Calculated properties

Task: estimate the DFT-r2SCAN result for cubic MgIn5S8 in F-43m.
Answer: volume-normalized absorption cross section of a small nanosphere in water (400–700 nm) 0.98 μm²/μm³ and volume-normalized absorption cross section of a small nanosphere in water (700–1350 nm) 11 μm²/μm³

Task: estimate the DFT-r2SCAN result for tetragonal Hf10NbAlSb4 in I422.
Answer: volume-normalized absorption cross section of a small nanosphere in water (400–700 nm) 15 μm²/μm³ and volume-normalized absorption cross section of a small nanosphere in water (700–1350 nm) 5.3 μm²/μm³